Computed values

r²SCAN+D3(BJ) predicts that ordered Cd0.25Zn0.75Se in R3m (+2.4% equibiaxial strain in (11-20)) has an elastic strain energy of 9.633 meV/atom and an average in-plane stress (tensile positive) of 2.670 GPa.
PBEsol gives ordered In0.6Ga0.4As in R3m (-1.5% equibiaxial strain in (0001)) an elastic strain energy of 4.617 meV/atom and an average in-plane stress (tensile positive) of -1.939 GPa.
PBEsol predicts that Rh2O3(II)-type Ga2O3 (-1% equibiaxial strain in (100)) has an elastic strain energy of 1.945 meV/atom and an average in-plane stress (tensile positive) of -3.298 GPa.
r2SCAN gives ordered ZnS0.5Te0.5 in P-4m2 (-0.8% strain applied along the [001] axis) an elastic strain energy of 0.223 meV/atom and a uniaxial stress (+ tensile, − compressive) of -0.347 GPa.
r2SCAN predicts that PdSn2 in Fm-3m (+3% strain applied along the [001] axis) (remark: doubtful) has an elastic strain energy of 3.602 meV/atom.
SevenNet-0 (machine-learned potential) gives RbPtO6Cl in P312 (+0.5% uniaxial strain along [0001]) an elastic strain energy of 0.069 meV/atom and a uniaxial stress (+ tensile, − compressive) of 0.292 GPa.
PBEsol+U gives ordered K0.5Na0.5Mg0.25Zn0.75P in Fmm2 (under uniaxial strain of +3% in the [100] direction, other dimensions fixed) an elastic strain energy of 4.696 meV/atom and a uniaxial stress (+ tensile, − compressive) of 2.496 GPa.
PET-MAD-S 1.6+D3(BJ) (machine-learned potential) predicts that CdSnSb2 in I-42d (+2.4% biaxial strain in the (100) plane) has an elastic strain energy of 5.806 meV/atom and an average in-plane stress (tensile positive) of 1.174 GPa.
PBEsol gives ordered In0.75Ga0.25P0.75As0.25 in Amm2 (+2% equibiaxial strain in (001)) an elastic strain energy of 5.518 meV/atom and an average in-plane stress (tensile positive) of 1.755 GPa.
r2SCAN predicts that α-cristobalite SiO2 in P4_12_12 (+2% (110) biaxial strain, out-of-plane dimension fixed) has an elastic strain energy of 1.553 meV/atom and an average in-plane stress (tensile positive) of 0.816 GPa.
PET-OMAD-S+D3(BJ) (machine-learned potential) predicts that 2H-WS2 in P63/mmc (-1% biaxial strain in the (0001) plane) has an elastic strain energy of 3.403 meV/atom and an average in-plane stress (tensile positive) of -3.385 GPa.
PET-OMat-S (machine-learned potential) predicts that CaMnCr4Se8 in F-43m (-1% strain applied along the [111] axis) has an elastic strain energy of 0.303 meV/atom and a uniaxial stress (+ tensile, − compressive) of -0.484 GPa.
r2SCAN predicts that ordered Mg0.25Zn0.75S0.75Se0.25 in Amm2 (-3% equibiaxial strain in (001)) has an elastic strain energy of 10.10 meV/atom and an average in-plane stress (tensile positive) of -2.629 GPa.
r2SCAN predicts that Cs2Cd2SSe2 in C2/m (+2% (100) biaxial strain, out-of-plane dimension fixed) has an elastic strain energy of 4.068 meV/atom and an average in-plane stress (tensile positive) of 0.908 GPa.
r2SCAN gives ordered Ge0.5Si2.5N4 in F-43m (+0.8% strain applied along the [111] axis) an elastic strain energy of 1.245 meV/atom and a uniaxial stress (+ tensile, − compressive) of 5.845 GPa.
r²SCAN+D3(BJ) predicts that NbOClBr2 in C2 (-1.6% uniaxial strain along [100]) has an elastic strain energy of 0.482 meV/atom and a uniaxial stress (+ tensile, − compressive) of -0.392 GPa.
AM05 predicts that MgAg2SnSe4 in I-42m (+0.5% biaxial strain in the (100) plane) has an elastic strain energy of 0.155 meV/atom and an average in-plane stress (tensile positive) of 0.187 GPa.
PBEsol+D3(BJ) predicts that zinc blende BP in F-43m (+3% shear, axes [110] and [001]) has an elastic strain energy of 6.170 meV/atom and a shearing stress (τ) of 5.827 GPa.
MACE-MPA-0 (machine-learned potential) predicts that GdCuOSe in P4/nmm (+2.25% strain applied along the [100] axis) has an elastic strain energy of 3.300 meV/atom and a uniaxial stress (+ tensile, − compressive) of 2.709 GPa.
PBEsol predicts that L10 PtMn (+1.6% strain applied along the [001] axis) has an elastic strain energy of 1.987 meV/atom and a uniaxial stress (+ tensile, − compressive) of 3.090 GPa.
r2SCAN predicts that CsRb2MgBr5 in Immm (+0.75% equibiaxial strain in (100)) has an elastic strain energy of 0.486 meV/atom and an average in-plane stress (tensile positive) of 0.270 GPa.
PBEsol gives In5P4Sb in I-4m2 (-2% biaxial strain in the (001) plane) an elastic strain energy of 5.719 meV/atom and an average in-plane stress (tensile positive) of -1.725 GPa.
AM05 gives wolframite-type InTaO4 (+4.5% shear, axes [100] and [010]) an elastic strain energy of 5.122 meV/atom and a shearing stress (τ) of 2.981 GPa.
HSE06+D3(BJ) predicts that Al2NP in R3m (-3.6% equibiaxial strain in (0001)) has an elastic strain energy of 32.11 meV/atom and an average in-plane stress (tensile positive) of -11.13 GPa.